crystal & space group & system & functional & remark & result \\
\hline
an extra Ir atom in amorphous Na2Si2O5 & - & charge -1, Fermi level at mid-gap, mean over cells' lowest sites & r²SCAN & not checked against measurements; a learned potential made the glass & E_sol vs. bulk Ir 4.71 eV; solution energy with a gas-phase Ir atom as reference -2.40 eV \\
Ni3Si & Pm-3m & La-on-Ni substitution, rich limits set by the pure elements or spontaneous vacancies, ignoring other compounds & optB86b-vdW on r²SCAN geometries & not checked against measurements & heat of solution of bulk lanthanum at the Ni-rich limit 3.68 eV; heat of solution of bulk lanthanum at the Si-rich limit 3.08 eV \\
RhSi & Pnma & Ni on Rh's site & RPBE on r²SCAN geometries & not checked against measurements & solution energy of Ni relative to bulk Ni and bulk Rh 0.70 eV \\
TiC & Fm-3m & Cd-on-C substitution, rich limits set by the pure elements or spontaneous vacancies, ignoring other compounds & r²SCAN & not checked against measurements & heat of solution of bulk cadmium at the Ti-rich limit 4.92 eV; heat of solution of bulk cadmium at the C-rich limit 5.73 eV \\
ZrB2 & P6/mmm & Ca-on-Zr substitution & optB86b-vdW on r²SCAN geometries & not checked against measurements; may not be converged with the cell's size & solution energy of Ca relative to bulk Ca and bulk Zr 2.44 eV \\
Ti3SiC2 & P63/mmc & Os on Ti's site, the lowest of the inequivalent sites & RPBE on r²SCAN geometries & not checked against measurements & solution energy of Os relative to bulk Os and bulk Ti 2.08 eV \\
In interstitial in a-Ir45Ta55 & - & relaxed from the largest voids, mean over sites & RPBE on r²SCAN geometries & not checked against measurements; a learned potential made the glass & E_sol vs. bulk In 1.35 eV; solution energy at the saddle point of the lowest-barrier hop, relative to bulk In 2.84 eV \\
TaN & P-62m & Al-on-N substitution, rich limits set by the pure elements or spontaneous vacancies, ignoring other compounds & RPBE on r²SCAN geometries & not checked against measurements; may not be converged with the cell's size & heat of solution of bulk aluminum at the Ta-rich limit 6.02 eV; heat of solution of bulk aluminum at the N-rich limit 7.99 eV \\
Co interstitial in a-As2Se3 & - & charge +2, Fermi level at mid-gap, mean over cells' lowest sites & HSE06 on r²SCAN geometries & not checked against measurements; a learned potential made the glass; the guest binds to a flaw of the glass in some cells & solution energy with a gas-phase Co atom as reference -3.14 eV \\
Ta4N5 & I4/m & Sn on Ta's site, rich limits set by the pure elements or spontaneous vacancies, ignoring other compounds & optB86b-vdW on r²SCAN geometries & not checked against measurements & heat of solution of bulk tin at the Ta-rich limit 5.40 eV; heat of solution of bulk tin at the N-rich limit 2.85 eV \\
Nb2N & P-31m & V_N–F complex, the lowest of the inequivalent N sites, F next to 6 Nb, including the vacancy's formation, F taken from F2 gas, removed N referred to the pure element & RPBE on rescaled r²SCAN geometries & not checked against measurements & dissolution energy neglecting zero-point vibrations 1.92 eV; solution energy including r2SCAN zero-point energy 1.94 eV \\
Ta2C & P-3m1 & Be-on-C substitution, rich limits set by the pure elements or spontaneous vacancies, ignoring other compounds & optB86b-vdW on r²SCAN geometries & not checked against measurements & heat of solution of bulk beryllium at the Ta-rich limit 1.44 eV; heat of solution of bulk beryllium at the C-rich limit 3.43 eV \\
CoSi2 & Fm-3m & Hf-on-Co substitution & RPBE on r²SCAN geometries & not checked against measurements & solution energy of Hf relative to bulk Hf and bulk Co 2.88 eV \\
Ir interstitial in a-Zr2Al2O7 & - & charge 0, mean over cells' lowest sites & HSE06 on r²SCAN geometries & not checked against measurements; a learned potential made the glass & solution energy with a gas-phase Ir atom as reference -2.40 eV \\
Mo interstitial in a-Zr2Al2O7 & - & charge +4, Fermi level at mid-gap, mean over cells' lowest sites & r²SCAN & not checked against measurements; a learned potential made the glass & E_sol vs. bulk Mo 0.87 eV \\
Pt interstitial in a-Al2O3 & - & charge +4, Fermi level at mid-gap, mean over cells' lowest sites & HSE06 on r²SCAN geometries & not checked against measurements; a learned potential made the glass; charge or spin leaves the guest in some cells; an electronic state is unsure & solution energy with a gas-phase Pt atom as reference 3.28 eV \\